| Compound | Theory | Remark | ΔE of reaction with adsorbates at infinite separation [eV] |
|---|---|---|---|
| H* + Ta(CH3)F4* → CH4* + TaF4* on Al-terminated Al3Ta(110) | r²SCAN+rVV10//rev-vdW-DF2 | this method puts whole depositions too far uphill | -0.55 |
| reaction CpH* → (Cp)* + H* on Ni/Si-terminated NiSi(010) (axes b < a < c) | optB88-vdW//rev-vdW-DF2 | not checked against measurements | 0.06 |
| elementary step COOH* + * → CO* + OH* on Rh(211) | rev-vdW-DF2 | not checked against measurements | -0.97 |
| the reaction CH3NCH2* → CH3NCH* + H* on Al-terminated RuAl(100) | r²SCAN+rVV10//rev-vdW-DF2 | not checked against measurements | 0.22 |